Computed values

## omeiite (OsAs2)
r2SCAN meta-GGA results
GH: 134.1 GPa
Young's modulus E in the Hill approximation: 322.4 GPa
isotropic Poisson ratio (VRH): 0.203
longitudinal wave velocity of the polycrystalline aggregate: 5.707 km/s
polycrystalline shear wave velocity: 3.485 km/s

## GaAl4BN6 (P3m1)
PET-OMat-S (machine-learned potential) results
GH: 72.42 GPa
Young's modulus E in the Hill approximation: 193.8 GPa
stiffness matrix element C11: 286.9 GPa
stiffness matrix element C12: 203.3 GPa
stiffness matrix element C13: 99.59 GPa
stiffness matrix element C33: 421.7 GPa

## Sn2PbSi (P-4m2)
PW91 results
GH: 19.09 GPa
Young's modulus E in the Hill approximation: 49.20 GPa
stiffness matrix element C11: 65.48 GPa
stiffness matrix element C12: 21.80 GPa
stiffness matrix element C13: 29.37 GPa
stiffness matrix element C33: 57.53 GPa

## InBNP (P3m1)
PBE+D3 results
remark: doubtful
GH: 76.00 GPa
Young's modulus E in the Hill approximation: 190.8 GPa
stiffness matrix element C11: 237.3 GPa
stiffness matrix element C12: 67.86 GPa
stiffness matrix element C13: 52.43 GPa
stiffness matrix element C33: 362.7 GPa

## CeZr (R-3m)
PET-OMat-S (machine-learned potential) results
GH: 16.96 GPa
Young's modulus E in the Hill approximation: 46.18 GPa
stiffness matrix element C11: 103.2 GPa
stiffness matrix element C12: 33.53 GPa
stiffness matrix element C13: 32.91 GPa
stiffness matrix element C33: 95.21 GPa

## Sc3AlN4 (P-6m2)
PET-OMAD-S (machine-learned potential) results
GH: 78.64 GPa
Young's modulus E in the Hill approximation: 204.6 GPa
isotropic Poisson ratio (VRH): 0.301
longitudinal wave velocity of the polycrystalline aggregate: 8.696 km/s
polycrystalline shear wave velocity: 4.641 km/s
Debye temperature from elastic wave velocities: 667.1 K

## InGaAlN3 (Imm2)
MACE-MPA-0 (machine-learned potential) results
GH: 79.86 GPa
Young's modulus E in the Hill approximation: 204.8 GPa
isotropic Poisson ratio (VRH): 0.282
empirical-model Hv: 12.06 GPa
longitudinal wave velocity of the polycrystalline aggregate: 6.862 km/s
polycrystalline shear wave velocity: 3.779 km/s

## pyrite-type RuS2 (Pa-3)
PET-OMat-S (machine-learned potential) results
GH: 113.1 GPa
Young's modulus E in the Hill approximation: 275.7 GPa
stiffness matrix element C11: 390.2 GPa
stiffness matrix element C12: 50.11 GPa
stiffness matrix element C44: 85.60 GPa
isotropic Poisson ratio (VRH): 0.219

## KEuPd5Zn5 (Cmm2)
PET-OMat-S (machine-learned potential) results
GH: 35.87 GPa
Young's modulus E in the Hill approximation: 93.34 GPa
isotropic Poisson ratio (VRH): 0.301
longitudinal wave velocity of the polycrystalline aggregate: 4.033 km/s
polycrystalline shear wave velocity: 2.151 km/s
Debye temperature from elastic wave velocities: 269.4 K

## wurtzite SiGe (P6_3mc)
DFT (PBE) results
GH: 54.96 GPa
Young's modulus E in the Hill approximation: 132.5 GPa
ΔE (vs. Pmm2 phase): 16.61 meV atom⁻¹

## PbCu2S2 (I4/mmm)
PET-OMat-S (machine-learned potential) results
GH: 10.21 GPa
Young's modulus E in the Hill approximation: 29.19 GPa
stiffness matrix element C11: 106.2 GPa
stiffness matrix element C12: 49.09 GPa
stiffness matrix element C13: 51.67 GPa
stiffness matrix element C33: 99.43 GPa

## Mg3HgSe2Te2 (Pmmm)
PET-OMat-S (machine-learned potential) results
GH: 17.70 GPa
Young's modulus E in the Hill approximation: 47.45 GPa
isotropic Poisson ratio (VRH): 0.340
longitudinal wave velocity of the polycrystalline aggregate: 3.580 km/s
polycrystalline shear wave velocity: 1.761 km/s
Debye temperature from elastic wave velocities: 201.4 K

## SrAgAs (P6_3/mmc)
DFT-LDA results
GH: 38.20 GPa
Young's modulus E in the Hill approximation: 95.22 GPa
stiffness matrix element C11: 148.9 GPa
stiffness matrix element C12: 57.22 GPa
stiffness matrix element C13: 31.15 GPa
stiffness matrix element C33: 72.44 GPa

## Te2SiO6 (P21/c)
SevenNet-l3i5 (machine-learned potential) results
GH: 25.87 GPa
Young's modulus E in the Hill approximation: 62.97 GPa
isotropic Poisson ratio (VRH): 0.217
longitudinal wave velocity of the polycrystalline aggregate: 3.858 km/s
polycrystalline shear wave velocity: 2.319 km/s
Debye temperature from elastic wave velocities: 312.8 K

## InGaAlAs3 (P3m1)
MACE-MPA-0 (machine-learned potential) results
GH: 26.44 GPa
Young's modulus E in the Hill approximation: 69.45 GPa
stiffness matrix element C11: 106.0 GPa
stiffness matrix element C12: 43.50 GPa
stiffness matrix element C13: 34.99 GPa
stiffness matrix element C33: 119.5 GPa

## InAl2Bi3 (P3m1)
PET-MAD-S 1.6 (machine-learned potential) results
GH: 22.58 GPa
Young's modulus E in the Hill approximation: 57.50 GPa
stiffness matrix element C11: 77.59 GPa
stiffness matrix element C12: 27.29 GPa
stiffness matrix element C13: 21.92 GPa
stiffness matrix element C33: 82.82 GPa

## La2CoVO6 (P4/mmm)
PET-OMat-S (machine-learned potential) results
GH: 61.38 GPa
Young's modulus E in the Hill approximation: 160.3 GPa
stiffness matrix element C11: 253.8 GPa
stiffness matrix element C12: 56.77 GPa
stiffness matrix element C13: 102.7 GPa
stiffness matrix element C33: 209.9 GPa

## HfW2TiO8 (Cmm2)
PET-OMAD-S (machine-learned potential) results
GH: 96.55 GPa
Young's modulus E in the Hill approximation: 255.6 GPa

## Ag2TaNbO6 (R3)
SevenNet-0 (machine-learned potential) results
GH: 19.16 GPa
Young's modulus E in the Hill approximation: 54.66 GPa
stiffness matrix element C11: 176.3 GPa
stiffness matrix element C12: 112.6 GPa
stiffness matrix element C13: 90.99 GPa
stiffness matrix element C33: 174.7 GPa

## Cd4S3Te (Cm)
PET-MAD-S 1.6 (machine-learned potential) results
GH: 14.46 GPa
Young's modulus E in the Hill approximation: 39.71 GPa
isotropic Poisson ratio (VRH): 0.373
longitudinal wave velocity of the polycrystalline aggregate: 3.757 km/s
polycrystalline shear wave velocity: 1.689 km/s
Debye temperature from elastic wave velocities: 187.7 K

## Ca2TiMnO6 (P4/mmm)
PET-OMat-S (machine-learned potential) results
remark: not the ground state
GH: 99.25 GPa
Young's modulus E in the Hill approximation: 245.8 GPa
stiffness matrix element C11: 298.7 GPa
stiffness matrix element C12: 81.39 GPa
stiffness matrix element C13: 83.37 GPa
stiffness matrix element C33: 314.9 GPa

## Na2VOsO6 (R-3)
CHGNet 0.3.0 (machine-learned potential) results
GH: 32.70 GPa
Young's modulus E in the Hill approximation: 90.10 GPa
stiffness matrix element C11: 200.1 GPa
stiffness matrix element C12: 89.30 GPa
stiffness matrix element C13: 82.83 GPa
stiffness matrix element C33: 195.3 GPa

## MgSeO4 (Cmcm)
DFT (PBEsol) results
GH: 42.23 GPa
Young's modulus E in the Hill approximation: 103.5 GPa
isotropic Poisson ratio (VRH): 0.226
longitudinal wave velocity of the polycrystalline aggregate: 5.606 km/s
polycrystalline shear wave velocity: 3.337 km/s

## ZrTaSi2 (Pmmm)
PET-MAD-S 1.6 (machine-learned potential) results
GH: 56.89 GPa
Young's modulus E in the Hill approximation: 148.6 GPa